When the reaction Ge-O + HCl → Ge-Cl + H-O of one molecule with one Ge-O bond in GeO$_2$ (amorphous) (in the product structure for one 1.75 Å bond of the attacked GeO4 unit, selected for low transition-state energy, the leaving O bridging 2 Ge at an angle of 128°) is calculated with r²SCAN+rVV10 (remark: a learned potential made the glass), the Ge···O separation of the attacked centre and the leaving atom is 3.68 Å, the Ge–Cl_mol distance at the attacked Ge is 2.09 Å, the distance between the attacking molecule's chlorine and the transferring hydrogen is 4.08 Å and the O(leaving)–H(transferred) distance is 0.97 Å.